First-principles data

MoRu2Ni2 [I4mm] by GGA-PBEsol → lowest optical phonon at the zone centre (negative if imaginary) 115.1 cm⁻¹
AlGaS3 [Cc], uniaxial [001] strain of +1.5% by r²SCAN+D3(BJ)-ATM → lowest optical phonon at the zone centre (negative if imaginary) 83.60 cm⁻¹, mean electronic relative permittivity 5.009, long-wavelength refractive index (mean over directions) 2.238
In2AlP2As [P3m1] by r²SCAN → lowest optical phonon at the zone centre (negative if imaginary) 51.48 cm⁻¹, mean lattice thermal conductivity at 300 K 36.80 W/(m K), lattice thermal conductivity across the c axis at 300 K 39.89 W/(m K), lattice thermal conductivity along the c axis at 300 K 30.61 W/(m K), mean lattice thermal conductivity at 300 K with a single isotope of each element 36.92 W/(m K)
AlIn3As4 [P3m1] by r²SCAN → lowest optical phonon at the zone centre (negative if imaginary) 38.31 cm⁻¹, mean lattice thermal conductivity at 300 K 18.77 W/(m K), lattice thermal conductivity across the c axis at 300 K 20.69 W/(m K), mean lattice thermal conductivity at 300 K with a single isotope of each element 18.80 W/(m K)
CuAg5 [P4/mmm] by GGA-PBEsol → lowest optical phonon at the zone centre (negative if imaginary) 59.71 cm⁻¹
ZnMgSSe [R3m], P = 1 GPa by r²SCAN → lowest optical phonon at the zone centre (negative if imaginary) 41.00 cm⁻¹, mean electronic relative permittivity 4.918, long-wavelength refractive index (mean over directions) 2.218, birefringence (extraordinary less ordinary index) -0.041
AlB2-type ScB2 [P6/mmm], uniaxial [0001] strain of +3% by GGA-PBEsol → lowest optical phonon at the zone centre (negative if imaginary) 400.4 cm⁻¹
ScGaAlN3 [Imm2], at 5 GPa by r²SCAN → lowest optical phonon at the zone centre (negative if imaginary) 174.8 cm⁻¹, mean lattice thermal conductivity at 300 K 9.606 W/(m K), mean lattice thermal conductivity at 300 K with a single isotope of each element 9.629 W/(m K)
IrSbTe [Pca2_1] by GGA-PBEsol → lowest optical phonon at the zone centre (negative if imaginary) 90.57 cm⁻¹
B3 BeSe, (111) in-plane biaxial strain of -2.4% by SevenNet-l3i5 (machine-learned potential) → lowest optical phonon at the zone centre (negative if imaginary) 486.7 cm⁻¹
Hf3SeS5 [R3] by rVV10 → lowest optical phonon at the zone centre (negative if imaginary) 51.21 cm⁻¹
BiCuOTe [P4/nmm], uniaxial [100] strain of -0.75% by GGA-PBEsol → lowest optical phonon at the zone centre (negative if imaginary) 49.14 cm⁻¹
Zr2Rh2AsP [P-4m2] by GGA-PBEsol → lowest optical phonon at the zone centre (negative if imaginary) 132.8 cm⁻¹, mean electronic relative permittivity 16.35, long-wavelength refractive index (mean over directions) 4.043
MoW4Ta2 [R-3m], uniaxial [0001] strain of +0.8% by r²SCAN → lowest optical phonon at the zone centre (negative if imaginary) 132.7 cm⁻¹
Cu4Pd [I4/m], [001] axis strained by +2.25%, remaining dimensions unchanged by GGA-PBEsol → lowest optical phonon at the zone centre (negative if imaginary) 143.3 cm⁻¹
CuLaSe2 [R-3m] by GGA-PBEsol → lowest optical phonon at the zone centre (negative if imaginary) 50.28 cm⁻¹
10H-ZnS [P63mc], -1.5% biaxial strain in the (11-20) plane by GGA-PBEsol → lowest optical phonon at the zone centre (negative if imaginary) 26.57 cm⁻¹, mean electronic relative permittivity 6.085, long-wavelength refractive index (mean over directions) 2.467; vs measured: unstrained ZnS (phase not stated): electronic permittivity 5; unstrained ZnS (zincblende, F-43m): refractive index 2.25 (at 10600 nm)
HgCdMn2S3Se [Pm] by r²SCAN (remark: not the ground state) → lowest optical phonon at the zone centre (negative if imaginary) 26.05 cm⁻¹
W5Ta2Ti [I4/mmm] by EAM (force field) → lowest optical phonon at the zone centre (negative if imaginary) 95.25 cm⁻¹
delafossite FeCuO2 [R-3m] by GGA-PBEsol (remark: doubtful: it relaxed to a cell whose proportions differ from the given one's by over 8%) → lowest optical phonon at the zone centre (negative if imaginary) 137.1 cm⁻¹
RuTi6Te2 [P-62m] by GGA-PBEsol → lowest optical phonon at the zone centre (negative if imaginary) 106.1 cm⁻¹
NbPt3 [Pm-3m], on the lattice of NbCo3 by r²SCAN → lowest optical phonon at the zone centre (negative if imaginary) 204.9 cm⁻¹
Sn9Si [R3m] by PET-OMat-S (machine-learned potential) → lowest optical phonon at the zone centre (negative if imaginary) 24.01 cm⁻¹
Zn4MgSe2Te3 [R3m], uniaxial [1-100] strain of +1% by SevenNet-l3i5 (machine-learned potential) → lowest optical phonon at the zone centre (negative if imaginary) 29.15 cm⁻¹